DFT results

Within r2SCAN meta-GGA, tetragonal LaPdO2 (space group P4/mmm) is found to have a density of 8.03 g/cm^3, an energy relative to competing phases of 344 meV per atom, a crystal binding energy relative to isolated atoms of 5.59 eV per atom and an electronic density of states at the Fermi level N(E_F) of 0.27 per eV per atom.
tetragonal TaIr (space group I41/amd) was studied in r2SCAN meta-GGA, where its density equals 19.46 g/cm^3, its energy relative to competing phases equals 78 meV per atom, its crystal binding energy relative to isolated atoms equals 8.11 eV per atom and its electronic density of states at the Fermi level N(E_F) equals 0.52 per eV per atom.
Within r²SCAN+rVV10, orthorhombic Cs3TlBr4 (space group Pmm2) is found to have a density of 5.23 g/cm^3, an energy relative to competing phases of 11 meV per atom and a crystal binding energy relative to isolated atoms of 3.10 eV per atom.
rhombohedral Y2ZrH8 (space group R-3m) was studied in r2SCAN meta-GGA, where its density equals 4.42 g/cm^3, its energy relative to competing phases equals 29 meV per atom, its crystal binding energy relative to isolated atoms equals 3.63 eV per atom and its electronic density of states at the Fermi level N(E_F) equals 0.10 per eV per atom.
Within r²SCAN+rVV10, rhombohedral Hg7Sb2 (space group R-3m) is found to have a density of 11.78 g/cm^3, a crystal binding energy relative to isolated atoms of 1.13 eV per atom and an electronic density of states at the Fermi level N(E_F) of 0.358 per eV per atom.
NaReO4 (space group I41/amd) was studied in r2SCAN meta-GGA, where its density equals 4.92 g/cm^3 and its crystal binding energy relative to isolated atoms equals 5.29 eV per atom. Experimentally, NaReO4 (I41/a) has a density of 5.39 g/cm³.
Within r²SCAN+rVV10, cubic RhAsTe (space group P213) is found to have a density of 8.59 g/cm^3, an energy relative to competing phases of -44 meV per atom and a crystal binding energy relative to isolated atoms of 4.37 eV per atom. When RhAsTe (pyrite-type derivative) is measured, the density is 8.66 g/cm³ (298 K, X-ray density).
hexagonal NaCaSb (space group P-62m) was studied in r²SCAN+rVV10, where its density equals 3.59 g/cm^3, its energy relative to competing phases equals -43 meV per atom and its crystal binding energy relative to isolated atoms equals 3.00 eV per atom.
YRhB4 (space group Cmmm) was studied in r2SCAN meta-GGA, where its density equals 6.38 g/cm^3, its energy relative to competing phases equals 6 meV per atom, its crystal binding energy relative to isolated atoms equals 6.39 eV per atom and its electronic density of states at the Fermi level N(E_F) equals 0.21 per eV per atom.
Within DFT (PBEsol), hexagonal Ba2AlGeSi2 (space group P-6m2) is found to have a density of 4.59 g/cm^3 and an electronic density of states at the Fermi level N(E_F) of 0.48 per eV per atom.
Within r²SCAN+rVV10, monoclinic LiPb2Br5 (space group C2/c) is found to have a density of 6.09 g/cm^3, an energy relative to competing phases of -1 meV per atom and a crystal binding energy relative to isolated atoms of 3.13 eV per atom.
π-SmBO3 (space group C2/c) was studied in r2SCAN meta-GGA, where its density equals 5.99 g/cm^3 and its energy relative to competing phases equals -78 meV per atom.